DD-r²SCANH gives Al₂InP₂Sb (Cm) a calculated smallest direct gap of 1.885 eV.
DFT (PBEsol) gives zinc orthosilicate-V (-3.6% equibiaxial strain in (100)) a calculated smallest direct gap of 2.624 eV. Measurements on unstrained Zn2SiO4 (willemite, R-3) find a band gap of 5.4 eV.
HSE06 hybrid DFT predicts that PtHfCa₄O₈ (P2/m) (-4.5% equibiaxial strain in (010)) has a calculated smallest direct gap of 2.761 eV and a median energy of the optical transitions of 10.27 eV.
HSE06 hybrid DFT gives Ga₃Co₃Fe₃Ti₂Hf (Imm2) a calculated smallest direct gap of 1.002 eV.
PBE0@PBE gives AuCl3 (P21/c) (at 4 GPa) a calculated smallest direct gap of 3.132 eV.
HSE06 hybrid DFT predicts that Sn₃MgO₄ (I4mm) (+3.6% shear deformation between [110] and [001]) has a calculated smallest direct gap of 2.297 eV.
DFT (PBEsol) predicts that Cu2ZnO4 (I41/a) (+2.4% biaxial strain in the (001) plane) has a calculated smallest direct gap of 0.463 eV.
HSE06 hybrid DFT predicts that Sc₂MgSe₂Te₂ (C2) has a calculated smallest direct gap of 2.511 eV, a shear modulus (Hill average) of 8.16 GPa, a Young's modulus (Hill average) of 21.64 GPa, a Poisson's ratio (Hill average) of 0.327, a longitudinal speed of sound in a polycrystal of 2.916 km/s and a transverse speed of sound in a polycrystal of 1.480 km/s.